Li2ScTiO4 in Imm2
functional: DFT-HSE06
computed band gap: 1.84 eV